{"formula": "amorphous-phase Ga2O3", "case": "one triplet O2 molecule, at one cell's bottleneck, in a ring of 5 Ga and 5 O atoms, centred 1.44 Å from the nearest atom of the undisturbed glass, closest contact O to Ga 2.17 Å, at the transition state", "xc": "r2SCAN+rVV10", "remark": "a learned potential made the glass; bonds of the glass change; the search can miss sites where the gas takes an electron or reacts; the gas is partly an ion, which semilocal DFT favours", "total Bader charge of the molecule [e]": -0.35, "retained fraction of the free molecule's spin moment, m/m_free": 0.81, "bond length of the molecule [angstrom]": 1.273, "displacement of the most displaced atom of the amorphous host [angstrom]": 1.21, "energy cost of deforming the glass [eV]": 1.88}
{"formula": "Ni at the coincidence interface of Ir(111) with O-terminated α-quartz SiO2(0001)", "case": "one solute atom per 0.83 nm², matched at 13:4 surface cells, rotated by 13.9°, SiO2 strained by -0.4% and -0.4%", "xc": "RPBE", "remark": "not checked against measurements; an idealized interface, with no sites tried inside the SiO2; the partner has distorted; may depend strongly on the coverage", "solute segregation energy to the lowest-energy site from a substitutional site in bulk Ir (negative if bound) [eV]": -0.78}